Calculated properties

Br adatom on a bare TiN(100) slab, 0.86 adsorbates per nm² by r2SCAN+rVV10 => shortest adsorbate–surface Br–Ti distance 2.54 Å
SiBr4/C54-TiSi2(001) adsorption system with a bare substrate, 0.64 intact molecules per nm² by optB88-vdW (remark: partly dissociated, with a bond stretched by over 18%; the thin slab distorts; the surface is metastable, as it has a lower form; at best metastable, as a reacted form is lower in r2SCAN+rVV10) => shortest adsorbate–surface Br–Ti distance 2.56 Å